DFT results

r²SCAN gives neutral V_O in Ti8C4NO3 (R-3m, No. 166) (pure-element reservoirs, 32-atom supercell) a defect formation energy of 4.98 eV.

GGA-PBEsol gives the (1 0 0) surface of Be2SrN2 (I4/mcm, No. 140) (5.6-Å-thick slab) an ionization potential of 4.32 eV.

vdW-DF2 gives the (11-20) surface of Sc4Au2AgGa (R-3m) (4.7 Å film) a work function of 4.08 eV.

HSE predicts that the (0 0 1) surface of Ni2PdB (Cmcm, No. 63) (6.6-Å-thick slab) has a density of states within about 0.2 eV of the Fermi level of 0.399 states/eV per atom.

GGA-PBEsol gives the (1 0 0) surface of InRh3 (I4/mmm, No. 139) (5.9-Å-thick slab) a surface energy of 2.13 J/m².

SevenNet-l3i5 (machine-learned potential) predicts that neutral V_K (site 1 of 2) in NbTaK2O6 (Cm, No. 8) (pure-element reservoirs, 30-atom supercell) has a defect formation energy of 3.97 eV.

GGA-PBEsol gives Pb substituting for In (site 2 of 2) in In3AlAs4 (R-3m) (1 in 12) a substitution energy of 0.35 eV.

DFT-LDA gives the (11-20) surface of Ni2AgIn2 (P3m1) (6.4 Å film) (remark: doubtful: it includes the strain energy of another functional's geometry) a surface energy of 1.34 J/m².

HSE predicts that a 2D form of Bi2Pb2S5 (P-3m1, No. 164) (N = 2 layers) has a theoretical smallest direct gap of 1.334 eV.

GGA-PBEsol predicts that neutral N_i in AlGaSc2N4 (I-4, No. 82) (pure-element reservoirs, 32-atom supercell) has a defect formation energy of 2.40 eV.

MS-B86bl predicts that neutral V_Mg (next to 1 S and 3 Te) in Zn2Mg2S3Te (P3m1, No. 156) (32-atom supercell) (remark: doubtful) has a net spin moment of the cell of 0.222 μB and a largest spin moment on one atom of 0.042 μB.

HSE gives neutral Cs_i in AuCs4Br3 (Cmmm, No. 65) (32-atom supercell) a largest shift of a host atom of 0.677 Å.

GGA-PBEsol predicts that Bi_Ge in Ti3Ge (I4/mmm, No. 139) (1 out of 9) has a density of states within about 0.4 eV of the Fermi level of 1.174 states/eV per atom.

TASK gives AgK2Fr3SbP (R3m, No. 160) a theoretical band gap of 2.56 eV.

HSE predicts that Cr2Ta2TiHf (C2/m, No. 12) has a theoretical band gap of 0.00 eV.

HSE gives neutral V_Y in GaRuY (P-6m2, No. 187) (36-atom supercell) a density of states within about 0.4 eV of the Fermi level of 0.482 states/eV per atom.